First-principles data

Within r2SCAN+rVV10, Cs4Li2SiAs2Te2 [P2/c] is found to have a bulk modulus K of 16 GPa.

Within r2SCAN+rVV10, the HgBe2Te3(010) surface [Imm2] is found to have a γ_surf of 0.44 J/m2.

the Y13HfGe7Se7(3-1-24) surface [R3] was studied in the study of adsorption in HSE06+D4 (starting from r2SCAN's structures) (remark: on one of two sides that nearly tie), where its H adsorption energy (HSE06+D4) equals -0.21 eV.

Within r2SCAN, against HSE06's band edges, Li replacing Mg (LiMg) in CuMg8Zn6AlSe16 [I-42m] is found to have an acceptor level position above Ev of 0.67 eV, a depth of the defect's deepest level from the nearer band edge of 0.67 eV, an acceptor-related emission peak energy of 1.35 eV and a classical capture barrier of 2.13 eV.

Within DFT-r2SCAN, PmBO3 [Pnma] (remark: 4f moments left out) is found to have a magnetic moment per atom of 0.00 μ_B/atom.

Within r2SCAN+rVV10, Ba3NiScSiO4 [P4/nmm] is found to have a magnetic moment per atom of 0.00 μ_B/atom.

Within DFT-r2SCAN, ScZr2NbC2N2 [R-3m] is found to have a bulk modulus K of 250 GPa.

The (22-1) surface of Na8Ta9N18 [C2/m] was studied in DFT-r2SCAN, where its WF equals 2.67 eV.

Within r2SCAN+U, Mg12Ni23VO36 [Cm] is found to have a ΔHf of -1.87 eV atom⁻¹.

Within r2SCAN+rVV10, GaAlS3 [P-3m1] (non-spin-polarized) is found to have a calculated Eg of 2.18 eV.

NaSrTiTaN4 [P4/nmm] was studied in DFT-r2SCAN, where its area-averaged γ of the equilibrium crystal shape (ECS) equals 0.86 J/m2, its Wulff area ratio A_{hkl}/A_total for the dominant form equals 51 %, its flatness of the equilibrium crystal shape equals 2.34, its elongation of the equilibrium crystal habit equals 1, its particle sphericity from the Wulff construction equals 0.80 and its E_form (5 nm NP) equals -1.179 eV atom⁻¹.

Within DFT-r2SCAN, the La15MoO16Se4S8(011) surface [Pmm2] is found to have a γ_surf of 0.82 J/m2.

Within r2SCAN+U, Fe3(BO3)2 [Pnnm] is found to have a magnetic moment per atom of 0.00 μ_B/atom.

The (111) surface of Fe2Co [P4/mmm] was studied in DFT-r2SCAN, where its WF equals 4.39 eV.

Ca8Ni3Au5 [Cmm2] was studied in DFT-r2SCAN, where its magnetic moment per atom equals 0.00 μ_B/atom.

The (001) surface of Ca3VAs3 [Pnma] was studied in DFT-r2SCAN, where its r²SCAN adsorption energy E_ads of molecularly adsorbed NH3 equals -0.88 eV.